DFT results

Q: What does dielectric-dependent range-separated hybrid r²SCAN give for an adatom of Se on free-standing monolayer 1T-HfSe2 (remark: such values missed their lab check)?
A: The transition level above valence band (0/-2) is 1.75 eV, the transition level below conduction band (0/-2) is 0.30 eV and the transition level relative to the vacuum level (0/-2) is -4.74 eV.